DFT results

DFT (PBEsol) run on CuFeSb, (11-20) film, about 8 Å thick, with Ag for the outermost Cu finished: net magnetic moment μ = 0.7 μB/atom
PET-OMat-S (machine-learned potential) run on Y5Ir4In (P4/mmm), neutral Ir vacancy defect (13-fold site), 40 atoms per supercell, pure elements as reference finished: E_f = 1.6 eV
DFT (PBEsol) run on Na4NiPtSe4 (Cm) finished: density = 5.074 g/cm3, ⟨dNN⟩ = 2.620 Å, unit-cell edge length a = 10.74 Å, b = 3.598 Å, cell parameter along the c axis = 11.21 Å, cell angle beta (conventional cell) = 90.03 deg
DFT (PBEsol) run on PdAuIn2 (P-3m1) finished: softest optical mode frequency at q = 0 (negative if unstable) = 93.65 cm^-1
r2SCAN meta-GGA run on Cd4Hg2SSe5 (R3), Al substitutional on Hg (site 1 of 2), sublattice concentration 1/4 finished: unit-cell edge length a = 7.477 Å, cell parameter along the c axis = 20.98 Å, mean dopant-site bond length (CN = 4) = 2.408 Å, relative change in mean atomic volume = -0.910 %
PET-MAD-S 1.6+D3(BJ) (machine-learned potential) run on Mg2ZnS2Se (Cmc21) finished: mean atomic volume = 22 Å^3/atom
PBEsol+D3 run on Ga4AlN3P2 (C2) finished: effective mass of electrons = 0.14 m_e
MS-B86bl run on Sc2ZrAl5 (I4/mmm), neutral interstitial Zr, 32-atom supercell finished: density of states N(E) averaged over approximately EF ± 0.4 eV = 0.547 states/eV per atom
r2SCAN meta-GGA run on ordered Sr0.8Ca0.2S (I4/mmm) finished: direction-averaged hole mass mh (harmonic mean) = 0.567 m_e
r2SCAN meta-GGA run on Ag3Au3In2 (C2) finished: heat of formation = -0.1 eV per atom
DFT (PBEsol) run on Sc5TiIn6(001) (Immm), 19.9 Å thick layer finished: surface energy σ = 1.1 J m-2
r2SCAN+rVV10 run on ordered GaTe0.5Se0.5 (Pnma), sheet, 2 monolayers finished: electron affinity χ = 3.9 eV
MVS run on YbCuSb (P63/mmc) (remark: doubtful) finished: density of states N(E) averaged over approximately EF ± 0.4 eV = 0.070 states/eV per atom
HSE06 hybrid DFT run on WPd12 (Im-3), Zn substitutional on Pd, sublattice concentration 1/24 finished: density of states N(E) averaged over approximately EF ± 0.4 eV = 0.543 states/eV per atom
TM run on Rb2UO4 (I4/mmm), neutral Rb interstitial, 35-atom cell, from the pure elements (remark: doubtful: it includes the strain energy of another functional's geometry) finished: E_f = 0.4 eV
DFT (PBEsol) run on rutile magnesium difluoride (P42/mnm) finished: bulk modulus K = 98 GPa; vs measured: bulk modulus = 101.9 GPa (adiabatic)